Simulation summary

With r2SCAN+rVV10 on rescaled r2SCAN geometries, we obtain for one O atom captured by the Si monovacancy in Ir1 Si1 [#62] (O next to 2 Si and 1 Ir, including the vacancy's formation, O taken from H2O with release of H2, removed Si referred to the pure element) (remark: not checked against measurements) a solution energy without ZPE correction of 4.91 eV and an energy of solution corrected for zero-point vibrations using r2SCAN frequencies of 4.68 eV.